Simulation summary

nitrogen vacancy near the Si4O5N2/Si(001) interface, 3.0 Å deep in the a-Si4O5N2 layer measured from interface 2, bonded to 3 Si by hybrid DFT (HSE06) (remark: one site in one model; the defect moves or rebonds away from this site; its rebonding leaves an atom further out short of a bond; this method missed its lab check) => E(0/-1) − E_V, with E_V of amorphous Si4O5N2 2.91 eV, E_C − E_t (0/-1, a-Si4O5N2) 3.09 eV